{"formula": "hexagonal gallium mononitride", "case": "(P_{N} + Ca_{Ga}) complex, μ_tot(q = +3) = 0 μB, μ_tot(q = +2) = 1 μB, q = +2 in a metastable atomic configuration", "xc": "r2SCAN", "remark": "it has rearranged away from the named sites; one charge is never the lowest (negative U); the same atoms are lower as another defect; one vibration describes it poorly; from an extrapolated curve; such barriers missed their lab check, and real ones can be far lower", "electron capture barrier E_b (classical, CCD, initial charge state q = +3) [eV]": 0.02, "activation barrier for capture of an electron at charge +3, Marcus model [eV]": 0.05, "Marcus barrier for hole capture in charge state +2 [eV]": 0.43}